{"formula": "GaY2BP4", "sg": "Pm", "xc": "PET-OMat-S (machine-learned potential)", "lowest optical-branch frequency at the BZ center (negative for an imaginary mode) [cm^-1]": 40.57}
{"formula": "ordered PbSe₀.₈Te₀.₂", "sg": "R3̄m, rhombohedral", "case": "external pressure of 8 GPa", "xc": "GFN1-xTB (tight binding)", "lowest optical-branch frequency at the BZ center (negative for an imaginary mode) [cm^-1]": 41.63}
{"formula": "ordered In₀.₈Al₀.₂As₀.₈Sb₀.₂", "sg": "R3m, rhombohedral", "case": "strained +2.25% in shear between [11̄00] and [112̄0]", "xc": "GGA-PBEsol", "lowest optical-branch frequency at the BZ center (negative for an imaginary mode) [cm^-1]": 29.97}
{"formula": "Sr₆ZrO₈", "sg": "Fm3̄m, cubic", "xc": "GGA-PBEsol", "lowest optical-branch frequency at the BZ center (negative for an imaginary mode) [cm^-1]": 67.59, "orientationally averaged electronic relative permittivity ε_r,∞": 3.686, "mean long-wavelength refractive index": 1.920, "signed birefringence (n_ε − n_ω)": 0.000}
{"formula": "Ga₂AlB₃N₂P₄", "sg": "Cm, monoclinic", "xc": "r²SCAN", "lowest optical-branch frequency at the BZ center (negative for an imaginary mode) [cm^-1]": 100.2}
{"formula": "chalcopyrite CdGeP2", "sg": "I-42d", "case": "-1% biaxial strain in the (110) plane", "xc": "HSE", "lowest optical-branch frequency at the BZ center (negative for an imaginary mode) [cm^-1]": 65.59}
{"formula": "Na2InNbO4", "sg": "I-42m", "xc": "HSE", "remark": "doubtful: it relaxed to a cell whose proportions differ from the given one's by over 8%", "lowest optical-branch frequency at the BZ center (negative for an imaginary mode) [cm^-1]": -110.4}
{"formula": "CsNa₂LaCl₆", "sg": "R3, rhombohedral", "xc": "r²SCAN+D3(BJ)-ATM", "lowest optical-branch frequency at the BZ center (negative for an imaginary mode) [cm^-1]": 42.71, "orientationally averaged electronic relative permittivity ε_r,∞": 2.606, "mean long-wavelength refractive index": 1.614, "signed birefringence (n_ε − n_ω)": -0.015}
{"formula": "NbAl₇", "sg": "P2/m, monoclinic", "xc": "GGA-PBEsol", "lowest optical-branch frequency at the BZ center (negative for an imaginary mode) [cm^-1]": 92.96, "electronic mean free path ℓ at room temperature [nm]": 7.303}
{"formula": "ordered In₀.₂₅Ga₀.₅Al₀.₂₅Sb", "sg": "R3m, rhombohedral", "xc": "GGA-PBEsol", "lowest optical-branch frequency at the BZ center (negative for an imaginary mode) [cm^-1]": 31.09, "average κ_L at room temperature [W m-1 K-1]": 11.41, "phonon thermal conductivity κ_ph in the plane normal to c at room temperature [W m-1 K-1]": 12.96, "κ_l,avg (300 K, no isotope scattering) [W m-1 K-1]": 11.54}
{"formula": "ZrPt₃S₈", "sg": "P3̄m1, trigonal", "xc": "rVV10", "lowest optical-branch frequency at the BZ center (negative for an imaginary mode) [cm^-1]": -109.8}
{"formula": "BaHfSiO₅", "sg": "C2/c, monoclinic", "xc": "r²SCAN", "lowest optical-branch frequency at the BZ center (negative for an imaginary mode) [cm^-1]": 32.56, "orientationally averaged electronic relative permittivity ε_r,∞": 3.458, "mean long-wavelength refractive index": 1.859}
{"formula": "calcium pyroniobate", "sg": "Cmc2₁, orthorhombic", "xc": "SevenNet-0 (machine-learned potential)", "lowest optical-branch frequency at the BZ center (negative for an imaginary mode) [cm^-1]": 53.61}
{"formula": "AlB₃NAs₃", "sg": "Pm, monoclinic", "xc": "r²SCAN", "lowest optical-branch frequency at the BZ center (negative for an imaginary mode) [cm^-1]": -105.5}
{"formula": "ordered AlAs₀.₂₅Sb₀.₇₅", "sg": "Pmm2, orthorhombic", "xc": "r²SCAN", "lowest optical-branch frequency at the BZ center (negative for an imaginary mode) [cm^-1]": 66.17}
{"formula": "rhombohedral bismuth", "case": "(112̄0) plane strained biaxially by +1.6%, remaining dimensions unchanged", "xc": "HSE", "lowest optical-branch frequency at the BZ center (negative for an imaginary mode) [cm^-1]": 91.56}